First-principles data

| Formula | Symmetry | System | Functional | Remark | Result |
|---|---|---|---|---|---|
| NiCu3Ba2P8 | P-4m2 | - | SOGGA | - | E_form -0.6 eV atom⁻¹ |
| ZrI2 | - | neutral I vacancy defect (site 2 of 2) in a sheet, 36-atom supercell | r²SCAN | - | IP 4.0 eV |
| ZnHf4N2S | P-6m2 | Se at the N position, substitution level 1/8 | r²SCAN | - | cell length a 3.328 Å; lattice parameter c 12.90 Å; average distance from the dopant site to its 6 nearest neighbors 2.519 Å; lattice volume change on a per-atom basis 3.969 % |
| Al4Ta2Sc | I4/mmm | Cd at the Sc position, substitution level 1/4 | GGA-PBEsol | - | energy of substitution 2.5 eV |
| Ga3Al2NP4 | Cm | (010) surface, 5.6 Å film | LDA | doubtful: it includes the strain energy of another functional's geometry | surface energy per unit area 1.1 J m-2 |
| CuAu2Sr | R-3m | - | r2SCAN+SOC | doubtful: it includes the strain energy of another functional's geometry | E_form -0.5 eV atom⁻¹ |
| NbHf4S10 | C2/m | P at the S position (site 3 of 5), substitution level 1/30 | r2SCAN+D3(BJ) | doubtful: the cells may differ in a second way, such as a distortion that only some of them made, so their differences needn't come from the stated change | electronic density of states near the Fermi level (within about 0.4 eV) 0.123 states/eV per atom |
| Ag2LiRbBr4 | I222 | Cd at the Ag position, substitution level 1/8 | BLYP | doubtful: the moment doesn't fit the electron count, so bands are partly filled on this k-mesh | net spin magnetic moment per cell 0.769 Bohr magnetons; highest spin moment of any atom 0.271 Bohr magnetons |
| Sc6Sb2P | P-62m | neutral interstitial Sc, 27-site supercell, all Δμ = 0 relative to the elemental phases | r²SCAN | - | defect formation enthalpy ΔHf 3.5 eV |
| Hf4BC3 | Pm-3m | - | GGA-PBEsol | - | electronic density of states near the Fermi level (within about 0.4 eV) 0.256 states/eV per atom |
| Fe3C-type Pt3Si | - | (001) slab, film 13.8 angstroms in thickness | r2SCAN+SOC | - | work function Φ 5.1 eV |
| La3PSe2 | Immm | neutral P vacancy defect, 30-site supercell, all Δμ = 0 relative to the elemental phases | MACE-MPA-0 (machine-learned potential) | - | defect formation enthalpy ΔHf 4.0 eV |
| KSnH | P21/m | (010) surface, 13.7 Å film | GGA-PBEsol | - | conduction band minimum below the vacuum level 2.5 eV |
| PdCo2Fe2 | - | film with its surfaces parallel to the (101) planes, roughly 11 angstroms thick, using the ordered phase's crystallographic axes, outermost cobalt atoms replaced by platinum | GGA-PBEsol | - | highest spin moment of any atom 2.979 Bohr magnetons |
| Sc2MnS4 | C2/m | As substituting for S (4-fold site), 1 in 16 | r²SCAN | - | energy of substitution 3.0 eV |
| Fe5USi3 | P4/mmm | As at the Si position (8-fold site), substitution level 1/12 | GGA-PBEsol | doubtful | energy of substitution 0.9 eV |